Simulation summary

We ran r²SCAN on MgBe$_{2}$Si$_{2}$ (space group I4/mmm, #139) and found that its formation energy is 0.10 eV per atom.
We ran r²SCAN on rutile titania and found that its formation energy is -3.31 eV per atom. Experiment gives it a formation enthalpy of -3.2633 eV/atom (rutile, 298 K).